Computed values

[LDA] MgAg intermetallic [R3̄m], -4.5% biaxial strain in (0001), no Poisson relaxation: computed VBM–CBM gap = 0.00 eV [measured: unstrained MgAg (Pm-3m): band gap 0 eV (metallic, no gap)]